Calculated properties

4H-silicon carbide [P6_3mc, hexagonal], defect pair of B at the C position and F at the C position, 4H phase, +2 charge state, occupying two C sites, one coordinated by 4 Si at 1.89 Å and the other by 4 Si at 1.88–1.90 Å by r2SCAN (remark: such values missed their lab check) → initial-state C 1s core-level shift (CLS) in binding energy vs. pristine bulk, mean over 2 atoms 2.7 Å from the defect centre 1.02 eV, initial-state C 1s core-level shift (CLS) in binding energy vs. pristine bulk, mean over 2 atoms 3.4 Å from the defect centre 1.15 eV, initial-state C 1s core-level binding energy shift relative to the pristine crystal for an atom 3.8 Å from the defect center 0.93 eV, initial-state C 1s core-level shift (CLS) in binding energy vs. pristine bulk, mean over 2 atoms 4.0 Å from the defect centre 1.13 eV, initial-state C 1s core-level shift (CLS) in binding energy vs. pristine bulk, mean over 2 atoms 4.3 Å from the defect centre 0.89 eV
cubic carbon [Fd-3m, cubic], defect pair of an As substitutional and interstitial C, net charge -1 e by r2SCAN (remark: such values missed their lab check) → initial-state C 1s core-level binding energy shift relative to the pristine crystal for an atom 1.1 Å from the defect center -2.84 eV, initial-state C 1s core-level binding-energy shift relative to the perfect crystal (single atom 1.2 Å from the defect center, lower value of the 2 inequivalent sites at that distance) -5.98 eV, initial-state C 1s core-level shift (CLS, binding-energy scale) from pristine bulk for one atom in the shell 1.2 Å from the defect center, higher in value of the shell's 2 site classes -4.33 eV, initial-state C 1s core-level shift (CLS) in binding energy vs. pristine bulk, mean over 2 atoms 2.1 Å from the defect centre -1.15 eV, initial-state C 1s core-level shift (CLS) in binding energy vs. pristine bulk, mean over 2 atoms 2.2 Å from the defect centre -1.62 eV, initial-state C 1s core-level shift (CLS) in binding energy vs. pristine bulk, mean over 2 atoms 2.5 Å from the defect centre -1.17 eV